Within DFT (PBEsol), ordered Sr₀.₅Ca₀.₅O (R-3m) is found to have a mean electron effective mass of 0.52 electron masses.
ordered Hf₀.₂₅Zr₀.₇₅VSn (Amm2) was studied in DFT (PBEsol), where its formation energy equals -0.3 eV per atom.